{"formula": "Y-doped monoclinic HfO2 (P21/c) with Y on 6.25% of cation sites and charge-compensating vacancies on 1.56% of O sites", "case": "clamped to the polar phase's (001) plane at +3% biaxial strain, in its own lowest orientation, one quasi-random Hf30Y2O63 cell", "xc": "r2SCAN+rVV10", "remark": "not checked against measurements", "relative energy (polar Pca2_1 film = 0) [meV per formula unit]": -98.6}
{"formula": "La/Nb-codoped HfO2 in the antipolar Pbca phase, 6.25 cation% La and 6.25 cation% Nb", "case": "clamped to the polar phase's (001) plane at -2% biaxial strain, in its own lowest orientation, one quasi-random Hf28La2Nb2O64 cell", "xc": "r²SCAN", "remark": "not checked against measurements", "relative energy (polar Pca2_1 film = 0) [meV per formula unit]": -39.5}
{"formula": "HfO2, tetragonal, S.G. P42/nmc, 12.5% of cation sites occupied by Ti", "case": "clamped to the polar phase's (001) plane at -2% biaxial strain, in its own lowest orientation, one quasi-random Hf28Ti4O64 cell", "xc": "HSE06 on r2SCAN+rVV10 geometries", "remark": "the same calculation in r2SCAN+rVV10 missed its lab check; the tetragonal cell is distorted, and is tetragonal only on average", "relative energy (polar Pca2_1 film = 0) [meV per formula unit]": -2.7}
{"formula": "monoclinic (P21/c) Hf0.5Zr0.5O2 with Ba on 3.12% of the cation sites and compensating vacancies on 1.56% of the O sites", "case": "clamped to the polar phase's (001) plane at -2% biaxial strain, in its own lowest orientation, one quasi-random Zr16Hf15BaO63 cell", "xc": "GGA-PBEsol", "remark": "not checked against measurements", "relative energy (polar Pca2_1 film = 0) [meV per formula unit]": -29.4}
{"formula": "polar Pca2₁ phase of Hf0.5Zr0.5O2 with 12.5 cat.% Ce", "case": "clamped to the polar phase's (111) plane at 0% biaxial strain, in its own lowest orientation, one quasi-random Hf14Zr14Ce4O64 cell", "xc": "DFT-LDA", "remark": "not checked against measurements", "relative energy (polar Pca2_1 film = 0) [meV per formula unit]": 0.0}
{"formula": "Hf0.5Zr0.5O2, polar orthorhombic Pca21 structure, O sublattice 1.56% vacant with no charge compensation", "case": "clamped to the polar phase's (001) plane at 0% biaxial strain, in its own lowest orientation, one quasi-random Hf16Zr16O63 cell", "xc": "HSE06 on r2SCAN+rVV10 geometries", "remark": "not checked against measurements", "relative energy (polar Pca2_1 film = 0) [meV per formula unit]": 0.0}
{"formula": "tetragonal Hf0.5Zr0.5O2 (P42/nmc)", "case": "clamped to the polar phase's (101) plane at -2% biaxial strain, in its own lowest orientation, one quasi-random Hf16Zr16O64 cell", "xc": "GGA-PBEsol", "remark": "the same calculation in r2SCAN+rVV10 missed its lab check", "relative energy (polar Pca2_1 film = 0) [meV per formula unit]": 49.4}
{"formula": "Ce-doped monoclinic ZrO2 (P21/c) with 6.25% of cation sites substituted", "case": "clamped to the polar phase's (111) plane at +1% biaxial strain, in its own lowest orientation, one quasi-random Zr30Ce2O64 cell", "xc": "r2SCAN+rVV10", "remark": "not checked against measurements", "relative energy (polar Pca2_1 film = 0) [meV per formula unit]": 27.8}
{"formula": "antipolar orthorhombic Pbca HfO2 with an aluminum cation fraction of 12.5% and a compensating oxygen-vacancy concentration of 3.12% of O sites", "case": "clamped to the polar phase's (001) plane at -2% biaxial strain, in its own lowest orientation, one quasi-random Hf28Al4O62 cell", "xc": "r2SCAN+rVV10", "remark": "not checked against measurements; a more distorted form of the stress-free polar phase is lower", "relative energy (polar Pca2_1 film = 0) [meV per formula unit]": -26.4}